With LAK on r2SCAN geometries, we obtain for an O atom (bonded to 2 In and 2 Ga; to 1 In and 2 Ga without the defect; 3.32 Å from the defect) at interstitial H (charge -1; as a hydroxyl; nearest metals Ga at 2.6 Å, Zn at 2.6 Å, Ga at 2.7 Å, Zn at 2.7 Å and In at 3.0 Å) in InGaZnO₄ quenched into the amorphous state at 270 K ps⁻¹ (remark: such values missed their lab check; a learned potential made the glass; it may ionize in a larger cell; metals trap two of the electrons, and in HSE06 such forms are almost never as stable as charge +1; includes a lasting rearrangement of the glass) a ¹⁷O C_Q of 2.20 MHz.